First-principles data

We ran hybrid DFT (HSE06) on Cu2GeS3 [Cmc2_1] and found that its a-axis length is 11.19 Å, its unit cell dimension b is 6.498 Å, its unit-cell parameter c is 6.166 Å, its calculated density is 4.386 g/cm3, its mean nearest-neighbour distance is 2.244 Å and its closest atom–atom distance is 2.187 Å. In experiments on Cu2GeS3 (cubic, F-43m), the density is 4.45 g/cm³ (experimental, not X-ray).
We ran DFT (r2SCAN) on the (11-20) surface of Co4PtNi3 [R3m] (3.8 Å film) and found that its net spin moment is 1.35 μB per atom.